| Compound | Space group | System | Method | Remark | Result |
|---|---|---|---|---|---|
| YOsB4 | Pbam | r2SCAN structure, axes c < a < b | PBEsol | - | areal ballistic conductance for transport normal to the (111) plane 0.262 ×10¹⁵ S/m² |
| polar o-phase (Pca21) HfO2 (011) film with 6 layers of metal ions and vacuum on both sides | - | polar axis c, with 3 H2O taken up on each face and 1 × (H⁺ taken off on the positive face and H⁺ added on the negative face) per 37 Å² cell | r2SCAN+rVV10 | not checked against measurements | (d_1,2 − d_bulk)/d_bulk for cation planes numbered from the +P face -6.2 %; (d_2,3 − d_bulk)/d_bulk for cation planes numbered from the +P face 3.1 %; (d_3,4 − d_bulk)/d_bulk for cation planes numbered from the +P face -1.1 %; (d_4,5 − d_bulk)/d_bulk for cation planes numbered from the +P face 1.6 %; (d_5,6 − d_bulk)/d_bulk for cation planes numbered from the +P face -4.5 % |
| antipolar Pbca phase of Hf0.5Zr0.5O2 with uncompensated oxygen vacancies at 1.56% of the oxygen sites | - | stress-free, one quasi-random Hf16Zr16O63 cell | r2SCAN+rVV10 | not checked against measurements | relative energy with respect to the ferroelectric Pca2_1 phase -18.2 meV per formula unit |
| gas-phase dissociative electron attachment e⁻ + YH(OEt)2 → YH(OEt)⁻ + OEt | - | - | B2GP-PLYP-D3(BJ)//ωB97X-D3(BJ) | not checked against measurements; a structure keeps a stray imaginary mode | thermochemical threshold at 0 K 4.17 eV |
| amorphous InGaZnO4 (cooled at 3 K/ps) | - | H atom (neighbours Zn at 1.81 Å (which has 4 O), Zn at 1.88 Å (4 O); nearest O at 2.45 and 2.47 Å) with the most spin in its sphere at interstitial H (charge 0; as H on metal; nearest metals Zn at 1.8 Å, Zn at 1.9 Å, In at 2.5 Å, Ga at 2.8 Å and Zn at 3.4 Å) | LAK on r2SCAN geometries | a learned potential made the glass; the structure isn't a minimum in HSE06; this form is never the stable one in HSE06 | local s spin magnetization inside the PAW sphere 0.212 electrons |
| SiCl4 adsorbed on hydroxylated hexagonal La2O3(0001), with 10.0 OH per nm² | - | coverage 0.83 per nm², reacted: split into SiCl3 (on O) and Cl (on La), 1 Si-Cl bond opened | ωB97M-V//r2SCAN+rVV10 | not checked against measurements; one of several forms of this termination; the surface is metastable, as it has a lower form; other products may be lower | E_ads for reactive adsorption from the gas phase (negative if exothermic) -3.27 eV |
| *NH2 → *NH + *H on theta-CuAl2(001) (Al-terminated) | - | - | harmonic transition-state theory on RPBE//rev-vdW-DF2 | - | log10 of the forward rate coefficient in s⁻¹ at 200 °C 1.7; log10 of the forward rate coefficient in s⁻¹ at 300 °C 3.8; log10 of the forward rate coefficient in s⁻¹ at 400 °C 5.2; log10 of the reverse rate coefficient in s⁻¹ per surface site at 300 °C, for unit coverages of the reacting species 1.1 |
| alpha-quartz SiO2 | P3_221 | complex formed by a native O interstitial and Hf incorporated on the Si sublattice, charge 0, C1 symmetry, atom: the defect's O, with 1 O and 1 Hf as neighbours | r2SCAN | - | single-atom spring constant k_max along the stiffest direction with all other atoms clamped 24.9 eV/Å²; on-site IFC (intermediate axis, other atoms fixed) 16.8 eV/Å²; smallest eigenvalue of the on-site force-constant matrix with all other atoms held fixed 1.50 eV/Å² |
| ligand-exchange pathway from AlCl3 + AlH(CH3)2 to AlHCl2 + Al(CH3)2Cl in the gas phase | - | - | PBE0-D3(BJ)//ωB97X-D3(BJ) | not checked against measurements | ΔH_rxn at 298 K -27.9 kJ mol⁻¹ |
| germanium (100)-(2×1) surface with one OH group and one hydrogen atom per dimer and the groups lined up on one side of the row | - | band of the Ge-H stretch of GeH bonded to three Ge (4 modes per cell), 1.3 nm² cell | rev-vdW-DF2 | - | intensity-weighted band center in the harmonic approximation 1979 cm^-1 |
| isolated neutral As–Pb atom pair | - | lowest electronic state found, spin-unrestricted | scalar-relativistic r2SCAN | - | number of unpaired electrons (nα − nβ) at r = 0.35 Å 1; number of unpaired electrons (nα − nβ) at r = 0.45 Å 3; number of unpaired electrons (nα − nβ) at r = 0.5 Å 3; number of unpaired electrons (nα − nβ) at r = 0.6 Å 3; number of unpaired electrons (nα − nβ) at r = 0.7 Å 1; number of unpaired electrons (nα − nβ) at r = 0.8 Å 1 |
| H-covered AlN(000-1) | - | reaction Mg(C5H5)2(g) + H* → MgC5H5* + C5H6(g) (exchange with a surface group; the molecule's C atom bonds to the surface group's H atom, and the rest of the molecule stays on the surface) at a surface N atom, H on three top atoms in four, 1.00 nm² cell | transition-state theory on r2SCAN+rVV10 | not checked against measurements; crowded by its periodic images | lg(k/s⁻¹), intermediate → TS, at 1100 °C 7.4; lg(k/s⁻¹), intermediate → TS, at 1350 °C 8.1; lg(k/s⁻¹), intermediate → TS, at 1600 °C 8.7 |
| SiH2Br2/Mo(321) | - | - | detailed balance with unit sticking on rev-vdW-DF2 | this method missed its lab check on binding energies; some starts fell apart, so it may be short-lived | desorption rate constant at 200 °C, log10(k/s⁻¹) 5.9; desorption rate constant at 300 °C, log10(k/s⁻¹) 7.6; desorption rate constant at 400 °C, log10(k/s⁻¹) 8.8 |
| Cl-covered Nb(110) (0.8 Cl atoms per nm² on the terrace) | - | etch step *NbO + *Cl → NbOCl(g) (the Nb is an adatom, and takes Cl from the terrace), 1.23 nm² cell | r2SCAN+rVV10 | the open-shell product is less sure | ZPE correction to ΔEr to the separated products -0.04 eV |
| the gas-phase reaction Cr(CO)5(PMe3) → Cr(CO)5 + PMe3 | - | - | ωB97M-V//PBE0-D3(BJ) | this method missed its lab check | bond dissociation energy at 298 K (as an enthalpy) 193.3 kJ mol⁻¹; reaction free energy at 298 K and 1 bar 145 kJ mol⁻¹; reaction free energy at 500 K and 1 bar 111 kJ mol⁻¹; reaction free energy at 700 K and 1 bar 77 kJ mol⁻¹ |
| O-covered Ir(111) (1.0 O atoms per nm² on the terrace) | - | etch step *IrO2 + *O → IrO3(g) (the Ir is an adatom, and takes O from the terrace), 1.02 nm² cell | RPBE//r2SCAN+rVV10 | not checked against measurements; a higher saddle may lie on the way; the open-shell product is less sure | max_(i<j) (Ej − Ei) along the reaction path, including desorption 2.33 eV |
| polar orthorhombic (Pca21) Hf0.5Zr0.5O2 with Mg on 3.12% of the cation sites and compensating vacancies on 1.56% of the O sites | - | stress-free, one quasi-random Zr16Hf15MgO63 cell, uniform polarization reversal with the polar and spacer layers swapping roles | HSE06 on r2SCAN+rVV10 geometries | another path to the same state is lower | calculated Eg (at the transition state) 5.46 eV |
| amorphous In-Ga-Zn oxide (In:Ga:Zn = 1:1:4) | - | O atom (neighbours Ga at 1.82 Å (which has 4 O), Zn at 1.92 Å (4 O), In at 2.15 Å (4 O); 2.68 Å from the defect) at an O vacancy (charge +2; the missing O was bonded to 2 Ga and 1 Zn; nearest metals Zn at 2.6 Å, Ga at 3.0 Å, Zn at 3.1 Å, Ga at 3.1 Å and In at 3.1 Å), 1 eV broadening, energy scale calibrated to ZnO's measured peak | r2SCAN with half a core hole | not checked against measurements; a learned potential made the glass; includes a lasting rearrangement of the glass | O K-edge absorption cross section at the 1st of 3 peaks 1.10 Mb; cross section at the 2nd of 3 maxima in the O K-edge NEXAFS 1.16 Mb; O K-edge XAS peak height (absolute cross section, 3rd of 3 peaks) 0.52 Mb |
| gaseous bis(acetylacetonato)palladium (Pd(acac)2) | - | Pd atom (bonded to 4 O), isolated molecule | r2SCAN ΔSCF on r2SCAN+rVV10 geometries | its lab check passed, but lacked some of these elements; less sure for a transition metal in a compound | core-level Pd 3d5/2 binding-energy shift (relative to Pd bonded to 8 C in gaseous PdCp(allyl)) 0.06 eV; initial-state part of the Pd 3d5/2 shift (relative to Pd bonded to 8 C in gaseous PdCp(allyl)) 0.19 eV; final-state (screening) part of the Pd 3d5/2 shift (relative to Pd bonded to 8 C in gaseous PdCp(allyl)) -0.13 eV |
| Lu,Ta co-doped antipolar orthorhombic Pbca Hf0.5Zr0.5O2 with 6.25% Lu and 6.25% Ta on the cation sites | - | stress-free, one quasi-random Hf14Zr14Lu2Ta2O64 cell | LDA | not checked against measurements | relative energy with respect to the ferroelectric Pca2_1 phase -16.1 meV per formula unit |
| MgAl2O4 spinel | - | Mo incorporated on the Al sublattice | r2SCAN with HSE06 band edges | - | most positive stable charge 3 e; minimum stable charge state -1 e |
| F dopant at the O site of amorphous In-Ga-O with cation ratio In:Ga = 1:2 | - | at an O site originally bonded to Ga at 1.94 Å, Ga at 1.97 Å, In at 2.19 Å | DD-PBE0 | a learned potential made the glass; not checked against measurements; one site in one model | O-vacancy filling reaction energy vs. ½F2 (q_empty = 0, q_filled = +1, EF at CBM, favorable below zero) -4.63 eV; O-vacancy filling reaction energy vs. ½F2 (q_empty = +2, q_filled = +1, EF at CBM, favorable below zero) -4.79 eV |
| isolated neutral Sb–Xe atom pair | - | lowest electronic state found, head-on collision, by centre-of-mass energy | scalar-relativistic ωB97M-V | not checked against measurements | internuclear separation at closest approach for E = 1 eV 2.904 angstrom; internuclear separation at closest approach for E = 3 eV 2.359 angstrom; internuclear separation at closest approach for E = 10 eV 1.981 angstrom; internuclear separation at closest approach for E = 30 eV 1.659 angstrom; internuclear separation at closest approach for E = 100 eV 1.307 angstrom; internuclear separation at closest approach for E = 300 eV 1.021 angstrom |
| c-BN | - | O incorporated on the N sublattice, charge 0, spin 1/2, about Td symmetry, nucleus: B with 4 N at 1.56 to 1.57 Å, 2.56 Å from the atom with the most spin, mean of 12 alike | HSE06 | this charge is never the stable one; may not be the lowest state of this charge; not fully relaxed; the cell is far too small for this state | ¹¹B quadrupolar coupling constant CQ 0.17 MHz; ∫(ρ↑ − ρ↓) dV over the atom's Voronoi cell 0.010 electrons; PAW-sphere p spin population of the atom 0.003 electrons |
| third transition state in the aqueous oxidation of the Si-Ge bond of Si(GeH3)2(OH)-GeH3 (a cluster model of SiGe) by H2O2 | - | 3 further explicit waters, etchant at 1 mol/L, multistep oxidation; at this point: Ge-O forms, Si-Ge breaks, O-O breaks and 3 H transfers | B3LYP-D4/C-PCM | - | length of the Si–Ge bond to the leaving group 2.545 angstrom; imaginary frequency (absolute value) 384 cm^-1 |
| reaction H2O + SiH3(NHSiH3) → SiH3(NH2) + SiH3(OH) in aqueous solution | - | undissociated molecules at 1 mol/L in pure water, no explicit solvent | r2SCAN-D4/SMD//B3LYP-D4 | checked against only a few measurements | ΔG_rxn at 25 °C -31.8 kJ mol⁻¹ |
| pristine Cu(111) | - | ordered monolayer of the carboxylic acid C19H38O2 (R-COOH → RCOO* + ½ H2, R = octadecyl), 4.55 molecules per nm², 1 per cell | rev-vdW-DF2 | this kind of calculation missed its lab check; such changes were mostly too negative | work function change upon coating -1.14 eV |
| near-interface O vacancy in Si2N2O/Si(001) | - | 2.3 Å into the amorphous Si2N2O from interface 2, at a site bonded to 2 Si | HSE06 | one site in one model | net spin magnetic moment in charge state +2 0.00 μ_B; minimum Si–Si distance across the vacancy (q = +2) 4.43 angstrom |
| gas-phase reaction BEtCl2 → BEtCl + Cl | - | - | a collision-limit estimate on ωB97M-V//PBE0-D3(BJ) | not checked against measurements | upper-bound log10 k(p→∞) at 200 °C, with k in s⁻¹ -39.8; upper-bound log10 k(p→∞) at 300 °C, with k in s⁻¹ -29.9; upper-bound log10 k(p→∞) at 400 °C, with k in s⁻¹ -22.9 |
| wurtzite AlN co-doped with Mg (16.7% of cation sites) and Ti (16.7% of cation sites) | - | stress-free, one quasi-random Al32Mg8Ti8N48 cell, lowest unconstrained path found for polarization reversal in 48 formula units | LDA | not checked against measurements | energy barrier to polarisation reversal, ΔEb 67.6 meV per formula unit |
| an isolated pair of neutral O and I atoms | - | lowest electronic state found, classical scattering by the repulsive part of the potential, by centre-of-mass energy | scalar-relativistic CCSD(T) | not checked against measurements | σm at 100 eV 3.18 Å²; σm at 300 eV 1.91 Å²; σm at 1000 eV 0.923 Å²; σm at 3000 eV 0.421 Å² |
| sublimation of crystalline VOF3 as intact molecules | - | layered structure, space group P21/c, 4 formula units per primitive cell | r2SCAN-D4//rev-vdW-DF2 | the same calculation in rev-vdW-DF2 missed its lab check on differences between like compounds; the volume may be wrong, to judge by measurements | sublimation energy at 0 K without ZPE 63.4 kJ mol⁻¹; ΔH_subl at T = 298 K 58.9 kJ mol⁻¹; dispersion component (D4) of the static energy of sublimation 17.4 kJ mol⁻¹ |